Calculated properties

a-Si2N2O with NH2, OH and NH surface densities of 1.7, 3.4 and 3.4 nm⁻², reaction Ru(dmbd)(CO)3 → Ru(dmbd)(CO)2* + CO (Ru(dmbd)(CO)3 = tricarbonyl(2,3-dimethylbutadiene)ruthenium), simulation cell cross-section 1.18 nm² by ωB97M-V//r2SCAN+rVV10 (remark: not checked against measurements; its edge-sharing tetrahedra may be unusually reactive; one patch of a glass that a learned potential made; the slab has a lower form) => final-state energy with products adsorbed, relative to reactants at infinite separation 0.39 eV, overall reaction energy, separated reactants to separated products 0.58 eV, byproduct desorption energy, E_des 0.19 eV
clean (110) surface of tungsten, reaction Hf(NMe2)4 → Hf(NMe2)3* + NMe2* (Hf(NMe2)4 = tetrakis(dimethylamido)hafnium) at a full inhibitor layer of (tert-butyl)(dimethylamino)dimethylsilane (bound by SiMe2(tBu)(NMe2) → SiC8H20N* + ½ H2; 2.0 per nm²), simulation cell cross-section 1.48 nm² by optB88-vdW//r2SCAN+rVV10 (remark: not checked against measurements; the inhibitors move aside, over an unknown barrier) => final-state energy with products adsorbed, relative to reactants at infinite separation 1.55 eV
amorphous HfO2 with 6.7 OH/nm², reaction [C4H9S]* + ZnEt2 → Et* + [C4H9S]ZnEt (ZnEt2 = diethylzinc) at a full inhibitor layer of butanethiol (bound by BuSH + OH* → C4H9S* + H2O; 3.3 per nm²), simulation cell cross-section 1.19 nm² by optB88-vdW//r2SCAN+rVV10 (remark: not checked against measurements; one patch of a glass that a learned potential made) => overall reaction energy, separated reactants to separated products 1.03 eV
2×1-reconstructed Ge(100) with both atoms of each dimer terminated by one H apiece, reaction Ge-H* + Hf(NMe2)4 → Ge-Hf(NMe2)3* + HNMe2 (Hf(NMe2)4 = tetrakis(dimethylamido)hafnium), simulation cell cross-section 1.28 nm² by HSE06-D3(BJ)//r2SCAN+rVV10 (remark: not checked against measurements) => final-state energy with products adsorbed, relative to reactants at infinite separation -1.09 eV, overall reaction energy, separated reactants to separated products -0.75 eV, byproduct desorption energy, E_des 0.33 eV